Calculated properties

WNb3Te8 [Imm2, No. 44] was studied in PET-OMat-S (machine-learned potential) (remark: doubtful: it includes the strain energy of another functional's geometry), where its ΔE_f equals -0.35 eV atom⁻¹.
Within revTPSS, InSn [Pm-3m] is found to have a ΔE_f of -0.04 eV atom⁻¹.
Within optB88-vdW, Y2Ge2Te5 [P-3m1] (P-3m1 order with 43% unlike pairs) (remark: doubtful: it includes the strain energy of another functional's geometry) is found to have a ΔE_f of -0.89 eV atom⁻¹.
Sr2MnO3Cl [P4/nmm, No. 129] (ferromagnetic configuration) was studied in DFT-LDA (remark: doubtful: it includes the strain energy of another functional's geometry), where its ΔE_f equals -2.70 eV atom⁻¹.
Within GGA-PBE, ScNiB4 [Pbam] is found to have a ΔE_f of -0.56 eV atom⁻¹.
Ga2AlInN2As2 [P3m1, No. 156] was studied in GGA-PBE, where its ΔE_f equals 0.00 eV atom⁻¹.
BaSO4 [F-43m] was studied in r²SCAN (remark: doubtful: it includes the strain energy of another functional's geometry), where its ΔE_f equals -2.33 eV atom⁻¹. Experimentally, BaSO4 (Pnma) has a formation enthalpy of -1473.2 kJ/mol (298 K).
MnTi2ZrO6 [R3, No. 146] was studied in r²SCAN (remark: doubtful: it includes the strain energy of another functional's geometry), where its ΔE_f equals -3.02 eV atom⁻¹.